DFT results

DFT-HSE06 run on Ga vacancy near the interface of SiO2 on the polar faces of GaN, 5.9 Å into the GaN from interface 1, the Ga face, (0001), of GaN against SiO2, at a site bonded to 4 N (remark: one site in one model; a metastable level; the defect moves or rebonds away from this site; a broken-symmetry spin state; this method missed its lab check) finished: ε(+2/+1) − E_VBM, GaN = 1.01 eV, E_C − E_t (+2/+1, GaN) = 2.21 eV, E_t − E_v (+2/+1), a-SiO2 = 2.02 eV, (+2/+1) charge transition level below the CBM of amorphous SiO2 = 5.45 eV
DFT-HSE06 run on Mg_Ga near the Al2O3/GaN(0001) interface, 3.5 Å into the GaN from interface 1, the Ga face, (0001), of GaN against Al2O3 (remark: one site in one model; a metastable level; this method missed its lab check) finished: ε(0/-1) − E_VBM, GaN = 0.32 eV